Computed values

amorphous In-Ga-Zn oxide (In:Ga:Zn = 5:1:3), O atom (neighbours Ga at 1.88 Å (which has 5 O), Zn at 1.90 Å (3 O), In at 2.22 Å (6 O), In at 2.51 Å (6 O); 3.14 Å from the defect) at an O vacancy holding one H (charge +1; as H on metal; the missing O was bonded to 1 Ga and 2 Zn; nearest metals Ga at 1.8 Å, Zn at 2.0 Å, Zn at 2.3 Å, Zn at 2.9 Å and Zn at 3.2 Å); r2SCAN (remark: such values missed their lab check; a learned potential made the glass); oxygen-17 quadrupolar coupling C_Q: 3.07 MHz; EFG asymmetry parameter η: 0.24
gas-phase dissociative ionization e⁻ + Mo(O)Et → MoO⁺ + C2H5 + 2 e⁻; PBE0-D3(BJ)//ωB97X-D3(BJ) (remark: not checked against measurements; a ground state's spin is unsure); thermodynamic threshold energy at 0 K: 10.27 eV
methylated a-SiO2 slab modeling SiOCH, bearing 2.8 Si-CH3 groups and 1.4 OH groups per nm², reaction O-H* + SiH(NMe2)3 → O-SiH(NMe2)2* + HNMe2 (SiH(NMe2)3 = tris(dimethylamino)silane), 1.45 nm² cell, gas at 10 Pa; transition-state theory on r2SCAN+rVV10 (remark: this method missed its lab check on sticking probabilities; a higher saddle may lie on the way; one patch of a glass that a learned potential made; the slab may have a lower form); log10 of the site-normalized net reaction rate in s⁻¹ at 150 °C, with competing channels neglected: -0.5; log10 of the site-normalized net reaction rate in s⁻¹ at 250 °C, with competing channels neglected: -1.0; log10 of the site-normalized net reaction rate in s⁻¹ at 350 °C, with competing channels neglected: -1.3; log10 of the site-normalized net reaction rate in s⁻¹ at 450 °C, with competing channels neglected: -1.6
the third transition state in the aqueous cleavage of the Ge-O bond of Ge(OH)2F-OGe(OH)3 (a cluster model of GeO2) by HF2⁻, 3 further explicit waters, etchant at 1 mol/L, associative path; at this point: H transfer; ωB97M-V/SMD//B3LYP-D4; Wiberg bond order (WBO) of the germanium–oxygen bond to the leaving group: 0.45; IAO charge on the central Ge atom: 1.78 e; leaving-oxygen IAO charge: -0.85 e
gaseous InEt(hmds), name: (bis(trimethylsilyl)amido)(ethyl)indium; ωB97M-V without VV10//ωB97X-D3(BJ) (remark: not checked against measurements); mean static electronic polarizability ⟨α⟩: 29.7 Å^3
Ga2O3 (amorphous), Ga atom (bonded to 4 O; 3.74 Å from the defect) at an O vacancy (charge 0; the missing O was bonded to 3 Ga; nearest metals Ga at 1.3 Å, Ga at 1.7 Å, Ga at 2.4 Å, Ga at 3.3 Å and Ga at 3.7 Å); HSE06 on r2SCAN geometries (remark: such values missed their lab check; a learned potential made the glass; the sign means little, as η is near 1); ⁷¹Ga quadrupolar coupling constant C_Q: -21.8 MHz
Al occupying a Ru site at the coincidence-site-lattice Σ7 (321)[-111] symmetric tilt boundary in CsCl-type RuAl, most stable site, one antisite atom per 1.00 nm²; r2SCAN; shortest Al-Al bond length at the antisite atom: 2.54 angstrom; Al antisite to nearest Ru separation: 2.60 angstrom; q_Bader(Al antisite): 1.22 e; Voronoi-partitioned volume per atom for the Al antisite atom: 13.5 Å^3
Si(CH3)3(N(C(CH3)(NCH(CH3)2))(CH(CH3)2)) adsorbed on Co(0001); optB88-vdW//rev-vdW-DF2 (remark: the same calculation in rev-vdW-DF2 missed its lab check on binding energies); free energy of adsorption with harmonic vibrational contributions at 200 °C and 10 Pa: 0.19 eV; free energy of adsorption with harmonic vibrational contributions at 300 °C and 10 Pa: 0.48 eV; free energy of adsorption with harmonic vibrational contributions at 400 °C and 10 Pa: 0.77 eV
gaseous (CH2SiH3)2⁺, doublet, cation of: 1,4-disilabutane; ωB97X-D3(BJ); R_Si–H: 1.474 angstrom; R_C–Si: 2.029 angstrom; R_C–H: 1.101 angstrom; C–C distance: 1.454 angstrom
orthorhombic Al2NiSc in #63, axes a < c < b; r2SCAN + Boltzmann transport with electron-phonon scattering (remark: this method missed its lab check); phonon-limited electrical resistivity along a at 295 K: 11.3 μΩ-cm; b-axis phonon-limited resistivity at 295 K: 21.0 μΩ-cm; ρc(295 K), phonon-limited: 24.2 μΩ-cm; phonon-limited ρ (295 K, from direction-averaged σ): 16.9 μΩ-cm; EMFP at 295 K (ρλ product / phonon-limited resistivity): 9.34 nm
RhAl in Pm-3m, antiphase boundary on (110), with a shift of 1/2[1-11], after sliding sideways from the ideal structure; PBEsol on r2SCAN geometries (remark: the same calculation in r2SCAN missed its lab check); fault energy per unit area: 691 mJ/m²
GaN, B replacing Ga paired with F replacing N, charge 0; r2SCAN (remark: such values missed their lab check, which had only other elements); ΔEB(Ga 2p) relative to the perfect crystal (initial state, mean of 3 atoms 2.9 Å from the defect centre): 0.28 eV; ΔEB(Ga 2p) relative to the perfect crystal (initial state, mean of 5 atoms 3.1 Å from the defect centre): 0.17 eV; ΔEB(Ga 2p) relative to the perfect crystal (initial state, mean of 3 atoms 3.5 Å from the defect centre): -0.04 eV
a-InGaO (In:Ga = 3:1), O atom (neighbours Ga at 1.80 Å (which has 4 O), In at 2.16 Å (6 O), In at 2.18 Å (5 O); 2.98 Å from the defect) at an O vacancy (charge +2; the missing O was bonded to 2 In and 1 Ga; nearest metals In at 2.5 Å, In at 2.6 Å, Ga at 2.9 Å, Ga at 3.1 Å and In at 3.5 Å), 1 eV broadening, energy scale calibrated to ZnO's measured peak; r2SCAN with half a core hole (remark: not checked against measurements; a learned potential made the glass); cross section at the 1st of 4 maxima in the O K-edge NEXAFS spectrum: 0.97 Mb; peak absorption cross section at the oxygen K edge (2nd peak out of 4): 0.82 Mb; absolute height of the 3rd of 4 oxygen K-edge absorption peaks: 0.91 Mb; O K-edge XAS intensity at the top of peak 4 of 4 (as a cross section): 0.93 Mb
amorphous oxide with a metal composition of In:Ga:Zn = 1:1:2, Ga atom (neighbours O at 1.80, 1.85 and 1.87 Å; nearest metal Zn at 2.79 Å; 1.86 Å from the defect) with the most spin in its sphere at an O vacancy (charge +1; the missing O was bonded to 2 In, 1 Ga and 1 Zn; nearest metals Ga at 1.9 Å, In at 2.1 Å, Zn at 2.5 Å, In at 2.7 Å and Ga at 3.0 Å); LAK on r2SCAN geometries (remark: not checked against measurements; a learned potential made the glass; the isotropic part lacks core polarization; this form is never the stable one in HSE06); Ga-69 isotropic HFCC: 1073 MHz; smallest-magnitude principal value of the ⁶⁹Ga hyperfine tensor: 1020 MHz; intermediate-magnitude principal component of the gallium-69 hyperfine interaction: 1021 MHz; gallium-69 principal hyperfine parameter A of largest magnitude: 1179 MHz
wurtzite ZnO co-doped with Li (4.17% of cation sites) and B (4.17% of cation sites), stress-free, one quasi-random Zn44Li2B2O48 cell; HSE06 (remark: not checked against measurements); ε⊥(0) relative to c at fixed strain: 8.60; static dielectric tensor component ε33 at fixed strain: 9.27
rutile TiO2 with 1 Ti replaced by Sc and 1 interstitial hydrogen in a supercell of 8 formula units, lowest arrangement found, stress-free, space group P1, the ideal rutile cell's axes a ≤ b, single domain at 0 K and fixed strain; LDA (remark: the same calculation in r2SCAN+rVV10 missed its lab check; undoped rutile TiO2 comes out much too soft); min. principal dielectric constant (static): 61.1; intermediate principal static relative permittivity: 88.9; maximum principal static relative permittivity: 111